Formula, Symmetry, Case, Functional, Remark, Result
NbSi2, P6222, "dissolved Ir, rich limits set by the pure elements or spontaneous vacancies, ignoring other compounds", PBEsol on r2SCAN geometries, the same calculation in r2SCAN missed its lab check; this route is in doubt, "Q (V_Nb mechanism, equilibrium, Nb-rich, from the most stable site) 9.13 eV; equilibrium Ea for Nb-vacancy-assisted diffusion from the ground-state site, Si-rich 6.51 eV"
Nb2N, P-31m, "dissolved Ir, rich limits set by the pure elements or spontaneous vacancies, ignoring other compounds", PBEsol on r2SCAN geometries, the same calculation in r2SCAN missed its lab check, "Q (V_Nb mechanism, equilibrium, Nb-rich, from the most stable site) 5.62 eV; equilibrium Ea for Nb-vacancy-assisted diffusion from the ground-state site, N-rich 4.01 eV"